Compound  Space group  Theory  Remark  Magnetic moment per atom [Bohr magnetons per atom]
Ni3Sb  Pm-3m  r²SCAN  the magnetic order is undecided  0.1
hexagonal Sc3SbN2  P6_3/mmc  r2SCAN+rVV10  -  0.0
Pu2Hg3Bi3  P-4m2  r²SCAN  -  0.0
rhombohedral Ba3ZnO4  R-3c  r²SCAN  -  0.0
monoclinic Sr3MoN4  C2/c  r²SCAN  -  0.0
6H-perovskite Ba3MgIr2O9  -  r²SCAN  the magnetic order is undecided  0.3
triclinic CaSi7P10  P1  r²SCAN  -  0.0
monoclinic Ho4Pd10Ga21  C2/m  r²SCAN  4f moments left out  0.0
hexagonal InTaS2  P-6m2  r²SCAN  -  0.0
tetragonal CdZnSn2Sb4  I-4  r2SCAN+rVV10  -  0.0
orthorhombic AgCdGaTe3  C222_1  r2SCAN+rVV10  -  0.0
Ga3Ge  Fm-3m  r²SCAN  -  0.0
rhombohedral CdAlSbS  R3m  r2SCAN+rVV10  -  0.0
orthorhombic palladium disulfide  -  r²SCAN  -  0.0
triclinic Ag(C4H6N2S)(NO3)  P-1  r2SCAN+rVV10  -  0.0
tetragonal La5PdSe4  I4/mmm  r2SCAN+rVV10  -  0.0
BaS4O13  C2/c  PBE0  -  0.0
trigonal La7YTi8Sb8O48  P312  r2SCANh  -  0.0
tetragonal Sc4TaRu5  P4/mmm  r2SCAN+rVV10  -  0.0
tetragonal Tl9SbTe6  I4  r2SCAN+rVV10  -  0.0
orthorhombic Sc3Se2S  Immm  r2SCAN+rVV10  -  0.0
cubic Sr24Sn3CO32  Pm-3m  r2SCANh  -  0.0
CaCuSF  P4/nmm  r²SCAN  -  0.0
Ti5Co6Al  Immm  r²SCAN  -  0.4